Simulation summary

At the ωB97M-V/SMD//B3LYP-D4 level, the second transition state in the aqueous cleavage of the Al-N bond of AlCl2(H2O)-NHAl(OH)2(H2O) (a cluster model of AlN) by F⁻ (3 further explicit waters, etchant at 1 mol/L, a path on which the metal first binds the new group; at this point: Al-N breaks) shows a Al-N Wiberg bond order (bond to the leaving group) of 0.09, an intrinsic atomic orbital charge on the central Al of 1.26 e and an intrinsic atomic orbital charge on the leaving N of -1.08 e.